First-principles data

Within r²SCAN, vacancy-mediated migration of Rh in tetragonal tungsten disilicide (I4/mmm, no. 139) (occupying the W lattice site, associated with a missing W atom) (remark: not checked against measurements; may not be converged with the cell's size) is found to have a vacancy–solute binding energy, positive for attraction of 0.22 eV.
Reacted InMe3 (split into C2H6In (on In and P) and CH3 (on P)) on bare (110) face of InP (at a coverage of 0.68/nm²) was studied in r²SCAN on r²SCAN+rVV10 geometries (remark: other products may be lower), where its vacuum-level shift upon adsorption (vs. the adsorbate-free surface) equals -0.23 eV.